Calculated properties

Compound  Space group  Method  Remark  Heat of formation [eV atom⁻¹]
ordered PbSn2Zn0.5Cd0.5Te4  Fmmm  vdW-DF-C09  doubtful: it includes the strain energy of another functional's geometry  -0.3
Co3AgCu3  I4mm  r²SCAN  doubtful: it includes the strain energy of another functional's geometry  0.1
Ti3Co4Cu  R-3m  rMS-RPBEl  -  -0.3
FePt4PdAs  P4/mmm  N12  doubtful: it includes the strain energy of another functional's geometry  -0.2
Sc5Ir4Ga  P4/mmm  r²SCAN  -  -1.1
Zr2GaB  R-3m  MACE-MPA-0 (machine-learned potential)  -  -0.5
ZrFeCo4  F-43m  PBEsol  -  -0.2
Ba2Mg2As2O  I4/mmm  PBEsol  -  -1.5
YLuCu2Si2  P-6m2  GAM  doubtful: it includes the strain energy of another functional's geometry  -0.4
SrPdFeAs2  F222  PBEsol  -  -0.6
SrAg3  R-3m  MACE-MPA-0 (machine-learned potential)  -  -0.2
Sn3Te4  C2/m  HSE06  -  -0.2
HgCd3Se2Te2  R3m  r2SCAN+rVV10  doubtful: it includes the strain energy of another functional's geometry  -0.5
Hf3NiRh2  P4/mmm  AM05  doubtful: it includes the strain energy of another functional's geometry  -0.7
TiW3Si2C6  P3m1  HSE06  doubtful: it includes the strain energy of another functional's geometry  0.3
BaPdAs  P-6m2  r²SCAN  -  -1.1
SnSiO4  Cmmm  AM05  -  -2.1
PbCd3Te4  R3m  r²SCAN  -  -0.5
Mg4PdHg2  R-3m  r²SCAN  -  -0.4
TiCoGe  P-62m  MACE-MPA-0 (machine-learned potential)  -  -0.6
C10H4O2S4  P-1  rVV10  -  -0.2
Sc4CoRh5Sn4  Pm  r²SCAN  doubtful: it includes the strain energy of another functional's geometry  -0.9
Hf2PdAs4  P-4m2  r²SCAN  -  -0.8
In2B2NAs3  Amm2  optB88-vdW  -  0.2